[PW91] K4AgCl5 [No. 71] (remark: doubtful): hole effective mass (harmonic mean over directions) = 3.784 m₀
[r²SCAN] Ga4Al2P5As [No. 8], +2% biaxial strain in the (001) plane, other dimensions held: hole effective mass (harmonic mean over directions) = 0.305 m₀
[GGA-PBE] alpha-Si3N4 [P31c], +3% shear strain between [1-100] and [0001] (remark: doubtful): hole effective mass (harmonic mean over directions) = 1.418 m₀
[GLLB-SC] InGa2N3 [P3m1], +1% biaxial strain in the (0001) plane: hole effective mass (harmonic mean over directions) = 0.551 m₀
[LDA] Al2GaAs3 [No. 119], +2% biaxial strain in the (110) plane: hole effective mass (harmonic mean over directions) = 0.161 m₀, total energy per atom referenced to zero strain = 6.063 meV per atom, half-trace of the in-plane stress tensor (compression negative) = 2.140 GPa
[GGA-PBE] cesium calcium fluoride [No. 221], on the lattice of CsPbF3 (remark: doubtful): hole effective mass (harmonic mean over directions) = 4.286 m₀
[GGA-PBE] Te2MoO9 [P-3m1], at 9 GPa (remark: doubtful): hole effective mass (harmonic mean over directions) = 1.297 m₀
[LDA] GaAl5P6 [No. 8], +1% biaxial strain in the (100) plane: hole effective mass (harmonic mean over directions) = 0.327 m₀
[GGA-PBEsol] InAlO3 [No. 167]: hole effective mass (harmonic mean over directions) = 1.738 m₀, G_Hill = 76.40 GPa, Young's modulus (Voigt–Reuss–Hill average) = 202.9 GPa, elastic stiffness c11 = 328.9 GPa, elastic stiffness c12 = 228.9 GPa
[GGA-PBEsol] β-magnesium arsenide [No. 164]: hole effective mass (harmonic mean over directions) = 0.166 m₀
[TPSS] SrMg2N2 [P4mm], -1.5% uniaxial strain along [100]: hole effective mass (harmonic mean over directions) = 1.179 m₀
[GGA-PBE] SrAgOF [No. 129] (remark: doubtful): hole effective mass (harmonic mean over directions) = 1.323 m₀